Calculations on Sc5YN6 (space group P4/mmm, no. 123) with GGA-PBEsol (remark: without LO-TO splitting) yield a top zone-centre optical mode of 618 cm^-1.
With SevenNet-l3i5 (machine-learned potential), we obtain for ScGa2Al2 (space group I4/mmm, no. 139) (remark: without LO-TO splitting) a top zone-centre optical mode of 285 cm^-1.
With GGA-PBEsol, we obtain for Ga2Al4P3As3 (space group P3m1, no. 156) (remark: without LO-TO splitting) a top zone-centre optical mode of 451 cm^-1.
Calculations on Pt5CuSi (space group P4/mmm) with SG4 (remark: without LO-TO splitting) yield a top zone-centre optical mode of 398 cm^-1.
Calculations on CuCd2GaTe4 (space group Pmn21) with PET-OMat-S (machine-learned potential) (remark: without LO-TO splitting) yield a top zone-centre optical mode of 192 cm^-1.
Calculations on Cu3BiO6 (space group Cmmm) with SevenNet-l3i5 (machine-learned potential) (remark: without LO-TO splitting) yield a top zone-centre optical mode of 565 cm^-1.
Calculations on MgTiP2O8 (space group C2/m) with MACE-MPA-0 (machine-learned potential) (remark: without LO-TO splitting) yield a top zone-centre optical mode of 1149 cm^-1.
With optB88-vdW, we obtain for TiPt2Al (space group P4/mmm, no. 123) ((001)-plane biaxial strain: -3%) (remark: without LO-TO splitting) a top zone-centre optical mode of 343 cm^-1.
With GGA-PBEsol, we obtain for Y2ScAlO6 (space group R-3) (+1.6% uniaxial strain along [0001]) (remark: without LO-TO splitting) a top zone-centre optical mode of 703 cm^-1.
With PET-OMat-S (machine-learned potential), we obtain for Ta5Cr3 (space group P4/mmm, no. 123) (remark: without LO-TO splitting) a top zone-centre optical mode of 269 cm^-1.
Calculations on AlRuO3 (space group Pm-3m, no. 221) with MACE-MPA-0 (machine-learned potential) (remark: without LO-TO splitting) yield a top zone-centre optical mode of 573 cm^-1.
With EAM (force field), we obtain for FePt4Pd4 (space group I4/mmm, no. 139) (remark: without LO-TO splitting) a top zone-centre optical mode of 211 cm^-1.
Calculations on tetragonal YOF (space group P4/nmm, no. 129) (in the PuOF lattice) with GGA-PBEsol (remark: without LO-TO splitting) yield a top zone-centre optical mode of 494 cm^-1.
With GGA-PBEsol, we obtain for CsNaCd2P2 (space group P4mm, no. 99) (remark: without LO-TO splitting) a top zone-centre optical mode of 261 cm^-1.
With EAM (force field), we obtain for Ta2Pt9Ni (space group P4/mmm, no. 123) (remark: without LO-TO splitting) a top zone-centre optical mode of 188 cm^-1.
With PET-OMat-S (machine-learned potential), we obtain for V2Se3 (space group R-3, no. 148) (remark: without LO-TO splitting) a top zone-centre optical mode of 277 cm^-1.